Within r2SCAN ΔSCF on HSE06 geometries, an O atom (bonded to 2 Si at 1.61 to 1.62 Å with an angle of 153°; 2.5 Å from the defect's centre; 4.9 Å into the amorphous SiO2 from the interface) at an O vacancy (charge 0; 5.5 Å into the amorphous SiO2 from the interface) in a stack of SiO2/Si0.75Ge0.25(110) stack with the Si0.75Ge0.25 coherently strained to silicon (remark: atoms' shifts narrowly missed their lab check; one small model of the interface) is found to have an O 1s XPS peak shift toward higher binding energy from the average position inside the amorphous SiO2 before the defect is introduced of -0.10 eV.
Within HSE06 ΔSCF on r2SCAN geometries, the Ru_Hf defect in m-HfO2 (charge -2, atom: O with 3 Hf at 2.06 to 2.11 Å, 2.9 Å from the defect) (remark: such values missed their lab check) is found to have an O 1s core-level shift relative to the same site in the perfect crystal of -1.18 eV and an O 1s binding energy minus its site-averaged value in the defect-free lattice of -0.92 eV.
An O atom (bonded to H and O, and to Si of the surface) of intact adsorbed H2O2 on bare Si(100) in the p(2×2) buckled-dimer reconstruction (adsorbed at a surface density of 0.85 × 10¹⁴ per cm²) was studied in r2SCAN ΔSCF on r2SCAN+rVV10 geometries (remark: not checked against measurements; at best metastable, as a reacted form is lower; less sure, as electrons probably drifted into a level that the hole pulls down), where its O 1s binding energy shift relative to the O atom bonded to H and O in gas-phase H2O2 equals -1.29 eV and its final-state (screening) part of the O 1s shift (relative to O bonded to H and O in gaseous H2O2) equals -4.29 eV.
An O atom (of a hydroxyl; neighbours Ga at 2.10 Å (which has 5 O), Ga at 2.10 Å (3 O), Ga at 2.13 Å (5 O); H at 1.010 Å; 1.01 Å from the defect) at interstitial H (charge -1; as a hydroxyl; nearest metals Ga at 2.4 Å, Ga at 2.4 Å, Ga at 2.5 Å, Ga at 2.5 Å and Ga at 2.6 Å) in gallium zinc oxide (amorphous, 2 Ga per 1 Zn) was studied in r2SCAN ΔSCF (remark: a learned potential made the glass; metals trap two of the electrons, and in HSE06 such forms are almost never as stable as charge +1; without the cell's charged background, about 0.2 eV higher per unit of positive charge), where its ΔEB(O 1s) with respect to the pristine-film O average equals 1.40 eV.
Within LAK ΔSCF on r2SCAN geometries, an O atom (of a hydroxyl; neighbours Ga at 1.97 Å (which has 4 O), Zn at 1.98 Å (4 O); H at 0.979 Å; 0.98 Å from the defect) at interstitial H (charge +1; as a hydroxyl; nearest metals Zn at 2.3 Å, Ga at 2.4 Å, Ga at 2.8 Å, Zn at 3.0 Å and Zn at 3.1 Å) in amorphous Ga-Zn oxide (Ga:Zn = 1:2) (remark: a learned potential made the glass; includes a lasting rearrangement of the glass; without the cell's charged background, about 0.2 eV higher per unit of positive charge) is found to have a ΔEB(O 1s) with respect to the pristine-film O average of 1.69 eV.
An O atom (bonded to O and Si of the surface) of adsorbed atomic O on dried a-SiO2 with strained, exposed Si atoms and 1.4 free OH groups per nm² (adsorbed at a surface density of 0.69 × 10¹⁴ per cm²) was studied in PBEsol ΔSCF on r2SCAN+rVV10 geometries (remark: not checked against measurements; one small patch, and a learned potential made the glass; the surface is metastable, as it has a lower form; a bond of the surface opens; less sure, as electrons probably drifted into a level that the hole pulls down), where its O 1s binding energy shift relative to O bonded to 2 H in gas-phase H2O equals -0.46 eV.
Within PBEsol ΔSCF on HSE06 geometries, an O atom (bonded to 2 Si at 1.67 to 1.68 Å and 1 In at 2.34 Å; 5.4 Å from the defect's centre; 2.9 Å into the amorphous SiO2 from the interface) at an O vacancy (charge +2; 1.3 Å into the amorphous InGaZnO4 from the interface) in a stack of amorphous SiO2 film on amorphous InGaZnO4 (remark: atoms' shifts narrowly missed their lab check; one small model of the interface; includes a wider rearrangement of the stack; atoms move off their sites; not converged with the cell's size) is found to have an O 1s core-level shift relative to the same atom in the defect-free structure of 1.52 eV and an initial-state term of ΔEB(O 1s) relative to the same atom in the defect-free model of 1.98 eV.
An O atom (neighbours Ga at 1.87 Å (which has 4 O), Zn at 1.88 Å (4 O), Ga at 2.07 Å (5 O), Zn at 2.20 Å (4 O)) in amorphous InGaZnO4 of low density (5.53 g/cm³) (defect-free, quenched sample 2) was studied in HSE06 ΔSCF on r2SCAN geometries (remark: not checked against measurements; a learned potential made the glass), where its ΔEB(O 1s) with respect to the pristine-film O average equals 0.50 eV.
The Ge_Hf defect in zircon-type HfSiO4 (charge 0, atom: O with 1 Si at 1.66 Å, 1 Ge at 1.92 Å and 1 Hf at 2.35 Å, 1.9 Å from the defect) was studied in r2SCAN ΔSCF (remark: such values missed their lab check), where its O 1s core-level shift relative to the perfect crystal equals 0.42 eV, its O 1s initial-state CLS vs. defect-free bulk equals 0.62 eV and its ΔEB(O 1s) due to final-state effects (vs. the pristine host) equals -0.20 eV.
Sb on La's site in hexagonal La2O3 (P-3m1) (charge -2, on the O site with 4 La at 2.37 to 2.45 Å, atom: O with 5 La at 2.37 to 2.88 Å and 2 O at 2.89 to 3.00 Å, 3.0 Å from the defect) was studied in HSE06 ΔSCF on r2SCAN geometries (remark: such values missed their lab check), where its O 1s core-level shift relative to the same site in the perfect crystal equals -0.45 eV and its O 1s binding energy minus its site-averaged value in the defect-free lattice equals -0.71 eV.
An O atom (bonded to 2 Si at 1.57 Å with an angle of 173°; 6.1 Å into the amorphous SiO2 from the interface) in a stack of amorphous ZrO2 film on amorphous SiO2 was studied in r2SCAN ΔSCF on HSE06 geometries (remark: atoms' shifts narrowly missed their lab check; one small model of the interface; includes this model's interface dipole), where its core-level shift (CLS) of O 1s from its mean binding energy at interior sites of the amorphous ZrO2 equals 1.85 eV.
An O atom (bonded to 2 Hf at 2.11 to 2.27 Å and 2 Zr at 2.19 to 2.23 Å; 2.6 Å from the defect's centre; 4.1 Å into the orthorhombic Hf0.5Zr0.5O2 from the electrode's outer plane that the polarization points away from) at interstitial H (2.2 Å into the orthorhombic Hf0.5Zr0.5O2 from the electrode's outer plane that the polarization points away from) in a stack of orthorhombic Hf0.5Zr0.5O2 capacitor with TiN(111) electrodes and an excess of 5.6 oxygen atoms per nm² was studied in LAK ΔSCF on r2SCAN geometries (remark: atoms' shifts narrowly missed their lab check; one small model of the interface; the oxide has a head-to-head domain wall; the shift's zero is unsure by a few tenths of an eV), where its core-level O 1s binding-energy shift (relative to the mean line 3 to 5.5 Å from the metal in the orthorhombic Hf0.5Zr0.5O2 without the defect) equals -0.24 eV.